Simulation summary

1. a free-standing (101) film of 8 cation layers cut from polar orthorhombic (Pca21) HfO2, polar axis c, with 1 × (O²⁻ added on the positive face and O²⁻ taken off on the negative face) per 36 Å² cell: HSE06 on r²SCAN+rVV10 geometries (remark: not checked against measurements; the k-mesh can miss a band edge) ionization energy I at the face with positive polarization charge 7.14 eV, ionization potential of the negatively polarized surface 5.72 eV, electron affinity (positive polarization face) 2.80 eV, P− surface electron affinity 1.38 eV, computed band gap E_g (counting any surface states) 4.3 eV
2. a free-standing (110) film of 8 cation layers cut from polar orthorhombic (Pca21) Hf0.5Zr0.5O2, polar axis c, Hf and Zr in alternate planes, with 5 H2O taken up on each face per 37 Å² cell: one-shot HSE06 on r²SCAN+rVV10 orbitals and geometries (remark: this method missed its lab check; some molecules are loosely bound and turn easily; sensitive to the arrangement of H; the k-mesh can miss a band edge) ionization energy (IE) from the bulk VBM to the mean vacuum level of the two faces 6.50 eV
3. freestanding (010)-oriented ZrO₂ thin film 6 cation layers thick, cut from the ferroelectric orthorhombic Pca2_1 phase, P ∥ c, 3 H₂O(ads) per face, 27 Å² cell: HSE06 on r²SCAN+rVV10 geometries (remark: this method missed its lab check; some molecules are loosely bound and turn easily; sensitive to the arrangement of H; the k-mesh can miss a band edge) ionization energy (IE) from the bulk VBM to the mean vacuum level of the two faces 7.17 eV